First-principles data

Calculations on a C interstitial (C_i) in alpha-Al2O3 (direction-averaged, q = -2, n_def = 1e20 cm⁻³, carrier-phonon scattering not included) with HSE06 (partly with r2SCAN force constants) + T-matrix and Boltzmann transport (remark: the same calculation in r2SCAN missed its lab check on dopants that give free carriers; the defect's scattering is probably a little low) yield a phonon thermal conductivity at 200 K of 41.3 W/m·K, a phonon thermal conductivity at 400 K of 19.9 W/m·K and a phonon thermal conductivity at 600 K of 13.8 W/m·K.
With r2SCAN + T-matrix and Boltzmann transport, we obtain for a B atom occupying a Ga lattice site (B_Ga) in α-Ga2O3 in R-3c (charge state +4, off-center B, free-carrier scattering neglected, defect concentration 1×10²⁰ cm⁻³, directionally averaged) (remark: this method missed its lab check on dopants that give free carriers; the defect's scattering is probably a little low; rough, as an atom is too loosely held to be harmonic) a phonon thermal conductivity at 200 K of 12.7 W/m·K, a phonon thermal conductivity at 400 K of 7.69 W/m·K and a phonon thermal conductivity at 600 K of 5.67 W/m·K.
With PBEsol (partly with r2SCAN force constants) + T-matrix and Boltzmann transport, we obtain for Pt on Ga's site in zinc-blende GaAs in F-43m (charge +1, no free-carrier scattering, 1e20 defects/cm³) (remark: the same calculation in r2SCAN missed its lab check on dopants that give free carriers; the defect's scattering is probably a little low; rough, as its electronic state depends on the k-points; the force constants are rough; sensitive to a small gap between the defect's levels) a phonon thermal conductivity at 200 K of 16.9 W/m·K, a phonon thermal conductivity at 400 K of 10.7 W/m·K and a phonon thermal conductivity at 600 K of 7.93 W/m·K.
With PBEsol (partly with r2SCAN force constants) + T-matrix and Boltzmann transport, we obtain for Cr on Mg's site in MgO in Fm-3m (neutral, 4 unpaired electrons, 1e20 defects/cm³) (remark: the same calculation in r2SCAN missed its lab check; leaves out scattering by the defect's spin or reorientation; may not be converged in the phonon mesh; sensitive to a small gap between the defect's levels) a phonon thermal conductivity at 200 K of 64.4 W/m·K, a phonon thermal conductivity at 400 K of 33.1 W/m·K and a phonon thermal conductivity at 600 K of 21.6 W/m·K.
With HSE06 (partly with r2SCAN force constants) + T-matrix and Boltzmann transport, we obtain for a Pt interstitial (Pt_i) in 4H-SiC (4H structure with 1e20 cm⁻³ charge-neutral defects, mean over crystal directions) (remark: the same calculation in r2SCAN missed its lab check; from a small supercell, whose images affect the defect strongly) a phonon thermal conductivity at 200 K of 128 W/m·K, a phonon thermal conductivity at 400 K of 83.2 W/m·K and a phonon thermal conductivity at 600 K of 65.3 W/m·K.
Calculations on a La atom occupying a Be lattice site (La_Be) in α-BeO (direction-averaged, q = +1, n_def = 1e20 cm⁻³, carrier-phonon scattering not included) with HSE06 (partly with r2SCAN force constants) + T-matrix and Boltzmann transport (remark: the same calculation in r2SCAN missed its lab check on dopants that give free carriers; the defect's scattering is probably a little low) yield a phonon thermal conductivity at 200 K of 130 W/m·K, a phonon thermal conductivity at 400 K of 105 W/m·K and a phonon thermal conductivity at 600 K of 82.6 W/m·K.
Calculations on a Pd atom occupying a Zn lattice site (Pd_Zn) in ZnO (orientation-averaged, defect charge +1, spin moment 3 μ_B, concentration 1·10²⁰ cm⁻³, neglecting scattering by free electrons and holes) with r2SCAN + T-matrix and Boltzmann transport (remark: this method missed its lab check on dopants that give free carriers; the defect's scattering is probably a little low; leaves out scattering by the defect's spin or reorientation) yield a phonon thermal conductivity at 200 K of 47.4 W/m·K, a phonon thermal conductivity at 400 K of 24.2 W/m·K and a phonon thermal conductivity at 600 K of 15.9 W/m·K.
Calculations on As on O's site in ZnInGaO4 in R3m (ordered model, (1 Ga + 3 Zn)-coordinated O site, neutral, 1 unpaired electron, 1e20 defects/cm³, averaged over directions) with r2SCAN + T-matrix and Boltzmann transport (remark: this method missed its lab check; leaves out scattering by the defect's spin or reorientation; the real, disordered material conducts heat much less well) yield a phonon thermal conductivity at 200 K of 19.9 W/m·K, a phonon thermal conductivity at 400 K of 10.7 W/m·K and a phonon thermal conductivity at 600 K of 7.44 W/m·K.
Calculations on interstitial C in zinc-blende InP in F-43m (neutral, 2 unpaired electrons, 1e20 defects/cm³) with r2SCAN + T-matrix and Boltzmann transport (remark: this method missed its lab check; leaves out scattering by the defect's spin or reorientation; rough, as an atom is too loosely held to be harmonic) yield a phonon thermal conductivity at 200 K of 32.0 W/m·K, a phonon thermal conductivity at 400 K of 18.0 W/m·K and a phonon thermal conductivity at 600 K of 12.6 W/m·K.
Calculations on a P interstitial (P_i) in β-Si3N4 in P6_3/m (defect charge +2, spin moment 1 μ_B, n_def = 1×10²⁰ cm⁻³, scattering by free carriers excluded, direction-averaged) with HSE06 (partly with r2SCAN force constants) + T-matrix and Boltzmann transport (remark: the same calculation in r2SCAN missed its lab check on dopants that give free carriers; the defect's scattering is probably a little low; leaves out scattering by the defect's spin or reorientation; this method makes the pure crystal's conductivity far too high) yield a phonon thermal conductivity at 200 K of 146 W/m·K, a phonon thermal conductivity at 400 K of 79.5 W/m·K and a phonon thermal conductivity at 600 K of 55.7 W/m·K.